At the r²SCAN level, Ca2Ni4GeSi (P-3m1) shows a L* (CIELAB colour) of 73, an a* (CIELAB colour) of 7, a CIE 1976 b* coordinate of -5 and a CIELAB chroma C* of 9. At the r²SCAN level, K2ZnCl2F2 (I4/mmm) shows an effective mass of electrons of 0.51 m_0. At the r²SCAN level, Ba4CaSn3O12 (Im-3m) shows a density of states at the Fermi energy of 0.49 per eV per atom. According to r²SCAN, Ba3Bi2ZnO9 (P-3m1) has a shear modulus G of 62.2 GPa, an E-modulus of 159 GPa, a Poisson ratio (ν) of 0.28, a density ρ of 7.76 g cm⁻³, a bulk modulus B of 120 GPa and a universal elastic anisotropy index of 0.25. At the r²SCAN+U level, NiSeO3 (Pnma) shows a shear modulus G of 65.4 GPa, an E-modulus of 165 GPa, a Poisson ratio (ν) of 0.26, a density ρ of 5.59 g cm⁻³, a bulk modulus B of 114 GPa and a universal elastic anisotropy index of 0.19. According to r²SCAN, Ca2La3Ir2 (C2/m) has a width of the hyperbolic frequency range of 0.00 eV and an average imaginary part of the interband relative permittivity (800–2500 nm) of 35. At the r²SCAN level, DyCu4Ag (F-43m) shows a C11 of 183 GPa, a C12 of 91.7 GPa and a C44 of 41.4 GPa. According to r²SCAN, Sc3NiCu2 (Cmmm) has a magnitude of the Cu quadrupole coupling constant of 0.959 MHz and a highest ν_NQR(Cu) of 0.514 MHz. At the r²SCAN+rVV10 level, RbSH (R3m) shows a conduction-band density-of-states effective mass of 0.38 m_0, an effective density of states in the conduction band at 300 K of 5.9e+18 cm^-3, an energy difference between the first and second conduction bands of 2.12 eV, an effective mass of a hole (m*h) of 1.9 m_0, a mh* (DOS) of 2.9 m_0 and an effective density of states in the valence band at 300 K of 1.2e+20 cm^-3. At the r²SCAN+U level, Sr3Cr2O8 (P1) shows an average atomic basin volume of strontium from Bader analysis of 16.4 Å^3, an average atomic basin volume of chromium from Bader analysis of 7.4 Å^3 and an average atomic basin volume of oxygen from Bader analysis of 14.5 Å^3. According to r²SCAN, Ni2FeGe (P4/mmm) has a per-atom electron population of the occupied Ge(4p) states of 3.2 and an occupied Ge 4p band centre relative to EF of -4.82 eV. At the r²SCAN+rVV10 shifted to the HSE06 gap level, TlSnPS4 (Pna21) shows a theoretical onset–gap separation (E_onset − E_gap) of 0.29 eV, an absorption threshold for vertical transitions at α = 10 μm⁻¹ of 2.97 eV, a coefficient of direct absorption for 589 nm light of 0.00 per μm and a η_max of an ideal 0.5 μm thick solar cell (direct transitions only) of 11.7 %.